DFT results

crystal  symmetry  system  method  result
Sn₄Co₂Ag  R-3m, #166  -  PBEsol+DMFT  highest long-lived on-site d-electron moment in the paramagnetic (PM) phase 0.137 Bohr magnetons; instantaneous d-shell moment (maximum over sites) 1.347 Bohr magnetons; quasiparticle mass renormalisation 1.268
Ta2W3Mo2  R-3m  +1% biaxial strain in the (0001) plane  PBEsol+DMFT  highest long-lived on-site d-electron moment in the paramagnetic (PM) phase 0.063 Bohr magnetons; instantaneous d-shell moment (maximum over sites) 1.714 Bohr magnetons; quasiparticle mass renormalisation 1.023
Fe₄ReV  F-43m, #216  -  PBEsol+DMFT  highest long-lived on-site d-electron moment in the paramagnetic (PM) phase 0.931 Bohr magnetons; instantaneous d-shell moment (maximum over sites) 2.025 Bohr magnetons; quasiparticle mass renormalisation 2.114
Zr6CrAs2  P-62m  at 10 GPa  PBEsol+DMFT  highest long-lived on-site d-electron moment in the paramagnetic (PM) phase 0.257 Bohr magnetons; instantaneous d-shell moment (maximum over sites) 1.985 Bohr magnetons; quasiparticle mass renormalisation 1.053
Ni₂FeB  Pnma, #62  -  PBEsol+DMFT  highest long-lived on-site d-electron moment in the paramagnetic (PM) phase 1.803 Bohr magnetons; instantaneous d-shell moment (maximum over sites) 2.327 Bohr magnetons
NiFe₄Mn₄  I4/mmm, #139  -  PBEsol+DMFT  highest long-lived on-site d-electron moment in the paramagnetic (PM) phase 1.464 Bohr magnetons; instantaneous d-shell moment (maximum over sites) 2.386 Bohr magnetons
Ni₃Mg₂Si Laves phase  -  -  PBEsol+DMFT  highest long-lived on-site d-electron moment in the paramagnetic (PM) phase 0.044 Bohr magnetons; instantaneous d-shell moment (maximum over sites) 0.927 Bohr magnetons; quasiparticle mass renormalisation 1.222
Rh₂Ta  Cmmm, #65  -  PBEsol+DMFT  highest long-lived on-site d-electron moment in the paramagnetic (PM) phase 0.050 Bohr magnetons; instantaneous d-shell moment (maximum over sites) 1.256 Bohr magnetons; quasiparticle mass renormalisation 1.088
CoSiPt₄  Cmmm, #65  -  PBEsol+DMFT  highest long-lived on-site d-electron moment in the paramagnetic (PM) phase 1.047 Bohr magnetons; instantaneous d-shell moment (maximum over sites) 1.626 Bohr magnetons; quasiparticle mass renormalisation 2.209
Al₅Pt₃Ti  Imm2, #44  under uniaxial strain of +1% in the [100] direction  PBEsol+DMFT  highest long-lived on-site d-electron moment in the paramagnetic (PM) phase 0.187 Bohr magnetons; instantaneous d-shell moment (maximum over sites) 1.588 Bohr magnetons; quasiparticle mass renormalisation 1.083
LaCoGe  P4/nmm  -1.5% biaxial strain in the (001) plane  PBEsol+DMFT  highest long-lived on-site d-electron moment in the paramagnetic (PM) phase 0.362 Bohr magnetons; instantaneous d-shell moment (maximum over sites) 1.450 Bohr magnetons; quasiparticle mass renormalisation 1.606
RuPt2AgIr4  R-3m  -  PBEsol+DMFT  highest long-lived on-site d-electron moment in the paramagnetic (PM) phase 1.208 Bohr magnetons; instantaneous d-shell moment (maximum over sites) 1.883 Bohr magnetons
Al₃Co₂Mn  P4/mmm, #123  -  PBEsol+DMFT  highest long-lived on-site d-electron moment in the paramagnetic (PM) phase 1.993 Bohr magnetons; instantaneous d-shell moment (maximum over sites) 2.586 Bohr magnetons
infinite-layer CuSrO₂  P4/mmm, #123  -3.6% biaxial strain in (100), no Poisson relaxation  PBEsol+DMFT  highest long-lived on-site d-electron moment in the paramagnetic (PM) phase 0.160 Bohr magnetons; instantaneous d-shell moment (maximum over sites) 0.759 Bohr magnetons; quasiparticle mass renormalisation 1.645
Co2HfSi2  I4/mmm  +2% uniaxial strain along [110]  PBEsol+DMFT  highest long-lived on-site d-electron moment in the paramagnetic (PM) phase 0.145 Bohr magnetons; instantaneous d-shell moment (maximum over sites) 1.351 Bohr magnetons; quasiparticle mass renormalisation 1.266
Ni9AlSn2  P4/mmm  -  PBEsol+DMFT  highest long-lived on-site d-electron moment in the paramagnetic (PM) phase 0.191 Bohr magnetons; instantaneous d-shell moment (maximum over sites) 1.018 Bohr magnetons; quasiparticle mass renormalisation 1.634
lanthanum cuprate (La₂CuO₄)  Cmce, #64  +2.25% [001]/[100] shear strain  PBEsol+DMFT  highest long-lived on-site d-electron moment in the paramagnetic (PM) phase 0.794 Bohr magnetons; instantaneous d-shell moment (maximum over sites) 0.919 Bohr magnetons
CuCo₄Ti  F-43m, #216  fixed TiCo₄Pt cell  PBEsol+DMFT  highest long-lived on-site d-electron moment in the paramagnetic (PM) phase 0.565 Bohr magnetons; instantaneous d-shell moment (maximum over sites) 1.627 Bohr magnetons; quasiparticle mass renormalisation 1.938
C14 Laves phase Cr₂Ti  -  -3% biaxial strain in (0001), no Poisson relaxation  PBEsol+DMFT  highest long-lived on-site d-electron moment in the paramagnetic (PM) phase 0.149 Bohr magnetons; instantaneous d-shell moment (maximum over sites) 1.960 Bohr magnetons; quasiparticle mass renormalisation 1.213
RhSrO₆Br  P312, #149  -  PBEsol+DMFT  highest long-lived on-site d-electron moment in the paramagnetic (PM) phase 0.031 Bohr magnetons; instantaneous d-shell moment (maximum over sites) 1.173 Bohr magnetons
MoPbSe₃Te  Pm, #6  -  PBEsol+DMFT  highest long-lived on-site d-electron moment in the paramagnetic (PM) phase 0.219 Bohr magnetons; instantaneous d-shell moment (maximum over sites) 1.821 Bohr magnetons; quasiparticle mass renormalisation 1.071
RhLi₃O₄  I4/mmm, #139  -  PBEsol+DMFT  highest long-lived on-site d-electron moment in the paramagnetic (PM) phase 0.615 Bohr magnetons; instantaneous d-shell moment (maximum over sites) 1.573 Bohr magnetons; quasiparticle mass renormalisation 1.381
Fe₅Si  P-3m1, #164  biaxial ε∥ = +0.5%, (0001) plane  PBEsol+DMFT  highest long-lived on-site d-electron moment in the paramagnetic (PM) phase 2.223 Bohr magnetons; instantaneous d-shell moment (maximum over sites) 2.541 Bohr magnetons
Co₃SiGe₂  P-3m1, #164  -  PBEsol+DMFT  highest long-lived on-site d-electron moment in the paramagnetic (PM) phase 0.309 Bohr magnetons; instantaneous d-shell moment (maximum over sites) 1.350 Bohr magnetons; quasiparticle mass renormalisation 1.494
Ru₄YSi₆  I-42m, #121  under uniaxial strain of -4.5% in the [110] direction  PBEsol+DMFT  highest long-lived on-site d-electron moment in the paramagnetic (PM) phase 0.053 Bohr magnetons; instantaneous d-shell moment (maximum over sites) 1.419 Bohr magnetons; quasiparticle mass renormalisation 1.063
Cr₃Nb₃C₂N₄  P3m1, #156  -  PBEsol+DMFT  highest long-lived on-site d-electron moment in the paramagnetic (PM) phase 2.745 Bohr magnetons; instantaneous d-shell moment (maximum over sites) 3.004 Bohr magnetons
Ta₂ZnTiLa₂O₂  P-4m2, #115  -  PBEsol+DMFT  highest long-lived on-site d-electron moment in the paramagnetic (PM) phase 0.318 Bohr magnetons; instantaneous d-shell moment (maximum over sites) 1.682 Bohr magnetons; quasiparticle mass renormalisation 1.077
CoNb₃  P4/mmm, #123  -  PBEsol+DMFT  highest long-lived on-site d-electron moment in the paramagnetic (PM) phase 0.658 Bohr magnetons; instantaneous d-shell moment (maximum over sites) 1.746 Bohr magnetons; quasiparticle mass renormalisation 1.698
Sn₂MoO₆  P4₂/mnm, #136  -  PBEsol+DMFT  highest long-lived on-site d-electron moment in the paramagnetic (PM) phase 1.806 Bohr magnetons; instantaneous d-shell moment (maximum over sites) 2.151 Bohr magnetons
Cu2GaFeO4  P-6m2  -  PBEsol+DMFT  highest long-lived on-site d-electron moment in the paramagnetic (PM) phase 4.732 Bohr magnetons; instantaneous d-shell moment (maximum over sites) 4.757 Bohr magnetons
CoTaSi  P4₂/mmc, #131  -  PBEsol+DMFT  highest long-lived on-site d-electron moment in the paramagnetic (PM) phase 0.118 Bohr magnetons; instantaneous d-shell moment (maximum over sites) 1.408 Bohr magnetons; quasiparticle mass renormalisation 1.156
Al₄CoAg₅  P4/mmm, #123  -  PBEsol+DMFT  highest long-lived on-site d-electron moment in the paramagnetic (PM) phase 1.170 Bohr magnetons; instantaneous d-shell moment (maximum over sites) 1.632 Bohr magnetons; quasiparticle mass renormalisation 2.812